DFT results

Task: estimate the r2SCAN meta-GGA result for B substituted for Si at the coincidence interface of tetragonal MoSi₂(110) and the Ru(0001) surface (most stable solute site, one solute atom every 1.24 nm², 7:19 match of surface cells, rotated 4.2°, Ru strained 1.6% and 1.3% in-plane) (remark: an idealized interface, with no sites tried inside the Ru).
Answer: minimum B-Ru distance from the solute 2.07 angstrom, minimum B-Si distance from the solute 2.28 angstrom, minimum B-Mo distance from the solute 2.28 angstrom, B solute charge from Bader analysis -0.49 e and Voronoi volume of the B solute 11.3 Å^3